r²SCAN+rVV10 predicts that EtCOOH adsorbed on amorphous SiO2 with 2.1 OSiMe3 and 2.1 OH per nm² (undissociated, 0.69 molecules/nm²) (remark: not checked against measurements; distant slab atoms move, so it may depend on the cell's size; one small patch, and a learned potential made the glass; the surface is metastable, as it has a lower form; at best metastable, as a reacted form is lower in r2SCAN+rVV10) has an adsorption energy (negative if bound) of -0.80 eV. rev-vdW-DF2//r²SCAN+rVV10 gives SiHMe3 adsorbed on Si(100)-(2×1), with one H on each dimer atom (undissociated, 0.85 molecules/nm²) (remark: not checked against measurements) an adsorption energy (negative if bound) of -0.32 eV.